Simulation summary

Calculations on W at the Σ19 (116) symmetric tilt grain boundary about [1-10] in bcc Mo (solute coverage of one atom per 0.61 nm²) with DFT-r2SCAN (remark: not checked against measurements) yield a free-surface segregation energy from a substitutional site in bulk Mo (negative if bound) (solute at its most stable site on either fracture surface) of 0.00 eV.
With DFT-r2SCAN, we obtain for Al-segregated Mo(110)/TiN(001) coincidence interface (area per solute 0.84 nm², supercell with 12:10 surface cells, rotation angle 26.2°, in-plane strains in TiN of -1.9% and -4.1%) (remark: not checked against measurements; an idealized interface, with no sites tried inside the TiN; the fracture surfaces are metastable) a free-surface segregation energy from a substitutional site in bulk Mo (negative if bound) (solute on the Mo fracture surface) of -1.03 eV.